DFT results

[HSEsol] VCo3Al2 (space group P4/mmm), on the lattice of VCo3Ga2 (remark: without LO-TO splitting): highest Γ-point phonon frequency = 390 cm^-1
[PBEsol] ordered In0.5Ga0.5Te (space group I4/mcm, no. 140), uniaxially strained by -0.5% along [100] (remark: without LO-TO splitting): highest Γ-point phonon frequency = 218 cm^-1
[GFN1-xTB (tight binding)] In2Al2NP3 (space group P3m1, no. 156) (remark: without LO-TO splitting): highest Γ-point phonon frequency = 427 cm^-1
[PBEsol] La3O2S (space group P-3m1, no. 164) (remark: without LO-TO splitting): highest Γ-point phonon frequency = 314 cm^-1